Crystal	Space group	Case	Method	Result	observed
WSn₂ intermetallic	No. 180	(0001) slab, 7.5 Å film	GGA-PBE	γ_surf 0.95 J/m2	-
wurtzite BP	No. 186	-	HSE06@PBE	calculated energy band gap 1.76 eV	BP (zinc blende, F-43m): band gap 1.97 eV (single crystal, 298 K, indirect, electroluminescence)